First-principles data

crystal & space group & method & result \\
\hline
RbAcHgO$_3$ & P2$_1$/m, No. 11 & hybrid DFT (HSE06) & computed lowest direct bandgap 3.93 eV; computed band gap including spin-orbit coupling 3.64 eV; computed smallest same-k valence-to-conduction gap with SOC 3.68 eV \\
Co$_5$Pt & P$\bar{6}$2m, No. 189 & DFT (r2SCAN) & average Bader volume per Co atom 10.5 Å3; average Bader volume per Pt atom 16.8 Å3 \\
Hf$_2$Zn$_3$Ga & Pmm2, No. 25 & DFT (r2SCAN) & small-sphere absorption in water over the 400–700 nm range 14 μm²/μm³; small-sphere absorption in water over the 700–1350 nm range 5.6 μm²/μm³ \\
Nb$_2$Ni$_2$In & P4/mbm, No. 127 & DFT (r2SCAN) & unscreened Drude plasma energy 2.59 eV; lowest of the three principal unscreened plasma energies 2.14 eV; lowest plasmon energy 16.75 eV; solar absorptance of an opaque sample 41 %; visible light transmittance of a 10 nm film 15 %; hyperbolic spectral bandwidth Δ(ħω) 0.00 eV \\
NaUPd6 & P4/mmm & DFT (r2SCAN) & density of states at the Fermi level 0.62 per eV per atom \\
CuMoC$_2$O$_4$NH$_5$ & P$\bar{1}$, No. 2 & DFT (r2SCAN) & stiffness matrix element C$_{44}$ 11.1 GPa; stiffness matrix element C$_{55}$ 14.1 GPa; stiffness matrix element C$_{66}$ 17.2 GPa; stiffness matrix element C$_{14}$ -0.8 GPa; stiffness matrix element C$_{15}$ -2.0 GPa; stiffness matrix element C$_{16}$ -5.3 GPa \\
CeCr$_2$VO$_6$ & R3, No. 146 & r2SCAN+U & electron DOS mass m$_{de}$ 15 m0; conduction-band effective DOS at 300 K 1.4e+21 cm^-3; energy offset of the next same-spin conduction band 0.78 eV; spin splitting between the conduction band edges 0.80 eV; valence band DOS mass 32 m0; VB effective density of states at 300 K 4.5e+21 cm^-3 \\
Sc$_3$Ni$_4$P$_4$ & Immm, No. 71 & DFT (r2SCAN) & unscreened Drude plasma energy 2.65 eV; lowest of the three principal unscreened plasma energies 1.86 eV; lowest plasmon energy 19.74 eV; solar absorptance of an opaque sample 50 %; visible light transmittance of a 10 nm film 24 %; hyperbolic spectral bandwidth Δ(ħω) 0.00 eV \\
NaMnSn2Cl8 & P2/m & r2SCAN+U+rVV10 & Drude plasma energy ħΩ_p 1.41 eV; Fermi velocity v$_F$ (rms) 2.68 ×10⁵ m/s; resistivity–mean free path product (ρλ) 71.2 ×10⁻¹⁶ Ω m²; minimum plasma frequency 0.23 eV; highest plasma frequency ω$_p$ in any direction 2.20 eV; ρλ along the most favorable axis 30.2 ×10⁻¹⁶ Ω m² \\
CaLa$_2$Te$_4$ & I$\bar{4}$2d, No. 122 & r2SCAN shifted to the HSE06 gap + SOC & computed absorption edge offset above E$_g$ 0.28 eV; optical absorption edge at 10 μm⁻¹ (direct transitions only) 2.35 eV; optical absorption coefficient for vertical transitions at a wavelength of 589 nm 4.1 per μm; ideal PCE at 0.5 μm absorber thickness (direct transitions only) 22.6 % \\
Ti$_2$Ta$_3$B$_6$ & Cmmm, No. 65 & DFT (r2SCAN) & Ti-site V$_{zz}$ -1.15 ×10²¹ V/m²; η$_Q$(Ti) 0.67; Ti NQCC (absolute value) 6.87 MHz; highest NQR transition frequency for Ti 1.40 MHz \\
BaF$_3$ & Pmmn, No. 59 & r2SCAN shifted to the HSE06 gap & index of refraction along a at a wavelength of 589 nm 1.51; index of refraction along b at a wavelength of 589 nm 1.94; refractive index n$_c$ at 589 nm 1.49 \\
PdPt$_2$B & Pnma, No. 62 & DFT (r2SCAN) & CIELAB lightness 79; a* coordinate in CIELAB color space 1; CIE b* 4; C*$_{ab}$ 4 \\
Ni$_5$Pt$_7$ & Pmm2, No. 25 & DFT (r2SCAN) & Ni 3d orbital occupancy per atom 8.7; band center ε_3d − E$_F$ of occupied Ni states -2.33 eV; Pt 5d orbital occupancy per atom 9.0; band center ε_5d − E$_F$ of occupied Pt states -3.58 eV \\
NbW2 & P-3m1 & DFT (r2SCAN) & computed band gap including spin-orbit coupling 0.00 eV \\
CaCoHf2N4 & Cmcm & DFT (r2SCAN) & E$_f$ -1.41 eV atom⁻¹ \\